crystal, symmetry, expt., method, remark, result
B2NP, "P-6m2, No. 187", -, rev-vdW-DF2, doubtful, shear modulus (Hill average) 43.99 GPa; Young's modulus (Hill average) 113.7 GPa; elastic constant C11 438.9 GPa; elastic constant C12 228.7 GPa; elastic constant C13 0.19 GPa; elastic constant C33 33.12 GPa
AlGa2N4Sc, "Cmmm, No. 65", -, PET-OMAD-S (machine-learned potential), -, shear modulus (Hill average) 138.5 GPa; Young's modulus (Hill average) 342.9 GPa; Poisson's ratio (Hill average) 0.238; longitudinal speed of sound in a polycrystal 8.348 km/s; transverse speed of sound in a polycrystal 4.895 km/s; elastic Debye temperature 760.1 K
BaSrZr2O6, Fm-3m, -, DFT-PBEsol, -, shear modulus (Hill average) 96.67 GPa; Young's modulus (Hill average) 242.4 GPa; elastic constant C11 334.2 GPa; elastic constant C12 79.12 GPa; elastic constant C44 80.21 GPa
3R-copper indium oxide, -, -, DFT-PBEsol, -, shear modulus (Hill average) 37.06 GPa; Young's modulus (Hill average) 101.8 GPa; elastic constant C11 178.1 GPa; elastic constant C12 77.74 GPa; elastic constant C13 109.1 GPa
Co4Fe3Ga3Ni2, "P-3m1, No. 164", -, PET-OMat-S (machine-learned potential), -, shear modulus (Hill average) 45.07 GPa; Young's modulus (Hill average) 124.6 GPa; elastic constant C11 298.9 GPa; elastic constant C12 132.6 GPa; elastic constant C13 96.05 GPa; elastic constant C33 335.6 GPa
Hg3MgSe4, "Pm, No. 6", -, DFT-PBEsol, -, shear modulus (Hill average) 13.44 GPa; Young's modulus (Hill average) 36.98 GPa; Poisson's ratio (Hill average) 0.376; longitudinal speed of sound in a polycrystal 3.130 km/s; transverse speed of sound in a polycrystal 1.395 km/s; elastic Debye temperature 153.7 K
AlCu2Pt, "P2/m, No. 10", -, EAM (force field), doubtful: it relaxed to a cell whose proportions differ from the given one's by over 8%, shear modulus (Hill average) 35.02 GPa; Young's modulus (Hill average) 96.16 GPa; Poisson's ratio (Hill average) 0.373; longitudinal speed of sound in a polycrystal 3.952 km/s; transverse speed of sound in a polycrystal 1.779 km/s; elastic Debye temperature 253.4 K
As2BaHgSr, "P3m1, No. 156", -, PET-MAD-S 1.6 (machine-learned potential), -, shear modulus (Hill average) 18.61 GPa; Young's modulus (Hill average) 48.26 GPa; elastic constant C11 68.79 GPa; elastic constant C12 32.81 GPa; elastic constant C13 27.12 GPa; elastic constant C33 50.25 GPa
CdCo2O6Sn, "R3, No. 146", -, PET-OMat-S (machine-learned potential), -, shear modulus (Hill average) 74.90 GPa; Young's modulus (Hill average) 193.0 GPa; elastic constant C11 260.8 GPa; elastic constant C12 109.4 GPa; elastic constant C13 99.84 GPa; elastic constant C33 233.3 GPa
AuCuSnBi, P3m1, -, PET-OMat-S (machine-learned potential), -, shear modulus (Hill average) 15.35 GPa; Young's modulus (Hill average) 42.91 GPa; elastic constant C11 86.71 GPa; elastic constant C12 64.85 GPa; elastic constant C13 54.27 GPa; elastic constant C33 108.5 GPa
Si5Sn, "P3m1, No. 156", -, GFN1-xTB (tight binding), -, shear modulus (Hill average) 34.85 GPa; Young's modulus (Hill average) 90.70 GPa; elastic constant C11 123.9 GPa; elastic constant C12 52.75 GPa; elastic constant C13 45.14 GPa; elastic constant C33 151.9 GPa
2H-gallium antimonide, -, "GaSb (phase not stated): shear modulus 34.2 GPa (isotropic average); GaSb (sphalerite, F-43m): Young's modulus 76 GPa", DFT-PBE, doubtful, shear modulus (Hill average) 27.83 GPa; Young's modulus (Hill average) 69.17 GPa; elastic constant C11 84.45 GPa; elastic constant C12 30.89 GPa; elastic constant C13 17.67 GPa; elastic constant C33 101.8 GPa